Computed values

Ti4CN3(110) surface [P4/mmm, No. 123], thickness t = 10.7 Å by PET-OMat-S (machine-learned potential) => surface formation energy 1.2 J/m²
GeBiSbTe4 [R3m, No. 160], two-dimensional crystal, 2 layers thick by HSE06@PBE => calculated energy gap 0.8 eV; vs measured: bulk GeBiSbTe4 (trigonal, R-3m): band gap 0.2 eV
W2B [I4/mcm], (101) surface, 7.3 Å film by PBE => DOS within ~0.2 eV of EF 0.583 states/eV per atom
GeSi11 [P1, No. 1], B incorporated on the Si sublattice (site 4 of 6), substitution level 1/33 by PET-MAD-S 1.6 (machine-learned potential) => substitution energy E_sub 0.4 eV
TaTe4(100) surface [P4/mcc, No. 124], thickness t = 6.6 Å by PBE => surface formation energy 0.1 J/m²
NaPd3 [I4/mmm, No. 139] by PBEsol => lattice parameter along the a axis 3.935 Å, c lattice constant 7.922 Å
Hf3S3Te2Se [P31m, No. 157], two-dimensional crystal, 1-layer by PBE+D3(BJ) => average nearest-neighbor distance 2.628 Å, vertical distance between the top and bottom atoms 3.251 Å, lattice parameter along the a axis 6.461 Å
HfPdAl(110) surface [F-43m, No. 216], thickness t = 10.9 Å by PBEsol => surface formation energy 1.7 J/m²
LaYCl6 [P-6] by r2SCAN (remark: doubtful) => average electron effective mass 4.49 mₑ
In3P2As [P3m1], (11-20) surface, 4.2 Å film by r2SCAN => ionization potential (IP) 5.5 eV
rock-salt TiN [Fm-3m], O substituting for N, 1 in 16 by PBEsol => lattice parameter along the a axis 4.209 Å, average bond length at the dopant site (6 nearest neighbors) 2.200 Å, atomic volume change ΔΩ/Ω0 0.342 %
RuIr(11-20) surface [R-3m, No. 166], thickness t = 8.1 Å by PBE => DOS within ~0.2 eV of EF 1.347 states/eV per atom
InAlPSb [P3m1, No. 156] by PBEsol => bulk modulus 60 GPa
β-HgS(110) surface [F-43m, No. 216], thickness t = 4.2 Å by vdW-DF-cx => electron affinity (EA) 4.5 eV
Li2Mg(100) surface [Cmcm, No. 63], thickness t = 9.8 Å by BLYP => surface formation energy 0.5 J/m²
GeSb2Se4 [R3m, No. 160], neutral antisite Se on the Ge sublattice, cell size N_atoms = 28 by optB88-vdW => calculated ε(lowest unoccupied) − ε(highest occupied) 0.109 eV
AlTaO4(110) surface [C2/m, No. 12], thickness t = 7.2 Å by PBE => average nearest-neighbor distance 1.802 Å, z_max − z_min of the slab's atomic positions 6.429 Å, minimum nearest-neighbour distance 1.735 Å
Pt2Si3 [P63/mmc], (0001) surface, 6.0 Å film by rev-vdW-DF2 (remark: doubtful: it includes the strain energy of another functional's geometry) => surface formation energy 1.4 J/m²
TiNiGeSi(100) surface [Pmn21, No. 31], thickness t = 7.6 Å by PBEsol => surface formation energy 1.4 J/m²
ordered Sn0.125Ge0.625Si0.25 [P3m1, No. 156], B incorporated on the Si sublattice (site 2 of 2), substitution level 1/8 by LDA => substitution energy E_sub 1.0 eV
Cd2HgF6 [P-3m1], Cu substituting for Cd, 1 in 8 by r2SCAN => lattice parameter along the a axis 3.894 Å, c lattice constant 9.234 Å, average bond length at the dopant site (8 nearest neighbors) 2.287 Å, atomic volume change ΔΩ/Ω0 -0.508 %
Ti5SnN6 [C2/m, No. 12], Pb incorporated on the Ti sublattice (site 1 of 3), substitution level 1/10 by r²SCAN+SOC => DOS within ~0.4 eV of EF 0.363 states/eV per atom
BaMgGe, (100) film, about 12 Å thick, with Ca for the outermost Mg by PBEsol => workfunction 2.6 eV
MgZn2Cd2O5 [Cm, No. 8] by PBEsol => directionally averaged hole effective mass (harmonic mean) 0.327 mₑ, enthalpy of mixing ΔH_mix from the Cm end members MgZn4O5 and MgCd4O5 9.052 meV per atom
AlN, neutral N vacancy in a sheet, 32-atom cell, N-rich by PET-OMat-S (machine-learned potential) => formation energy E_f 3.9 eV
GaInAsSb(11-20) surface [R3m, No. 160], thickness t = 6.6 Å by PBEsol => surface formation energy 0.5 J/m²
Cu2Cd3Sn3O8 [C2, No. 5], Al incorporated on the Sn sublattice (site 2 of 2), substitution level 1/6 by r²SCAN+D3(BJ) => substitution energy E_sub -2.2 eV
NiCdZnSn(11-20) surface [P3m1, No. 156], thickness t = 4.2 Å by PBEsol => workfunction 4.3 eV
ordered K0.5Na0.5Au [P4/mmm, No. 123] by PET-OMAD-S (machine-learned potential) => atomic volume 25 Å³ per atom
Ga3AlAs3Sb(11-20) surface [P3m1, No. 156], thickness t = 8.3 Å by PBE+D4 => ionization potential (IP) 4.9 eV
TiCo2Mn(110) surface [Fm-3m, No. 225], thickness t = 8.0 Å by revPBE (remark: doubtful) => workfunction 4.0 eV
AlGa5Se3S3, two-dimensional crystal by HSE03 (remark: doubtful) => ionization potential (IP) 5.9 eV